Computed values

With r²SCAN, we obtain for ordered HgSe$_{0.25}$Te$_{0.75}$ (P$\bar{4}$m2) (remark: doubtful: two programs disagree under PBEsol) an average volume per atom of 34.0 Å³/atom. Calculations on Sc2IrAg (Fm-3m) with r²SCAN yield a second-order elastic constant C$_{44}$ of 51.50 GPa, a Poisson's ratio (Voigt–Reuss–Hill average) of 0.357, a longitudinal sound speed in the polycrystalline material of 4.566 km/s, a polycrystalline shear wave velocity of 2.152 km/s and a θ$_D$ from elastic constants of 275.0 K. Calculations on Ti3SnC (Pm-3m) with PBEsol yield an average volume per atom of 14.8 Å³/atom. With N12, we obtain for NbO (Pm-3m) (-0.5% uniaxial strain along [111]) a density of states within about 0.2 eV of the Fermi energy of 0.376 states/eV per atom, an E$_{strained}$ − E$_{unstrained}$ of 0.363 meV per atom and a uniaxial stress (+ tensile, − compressive) of -1.585 GPa.